First-principles data

PBEsol gives Mo2TaNbAs6 [No. 8] a density of states within about 0.2 eV of the Fermi level of 0.470 states/eV per atom.
LDA predicts that Ti3Cr2C2N3 [No. 107] (P = 12 GPa) has a density of states within about 0.2 eV of the Fermi level of 0.515 states/eV per atom, a spin polarisation near the Fermi level of 9.11 % and a largest spin moment on one atom of 2.010 μB.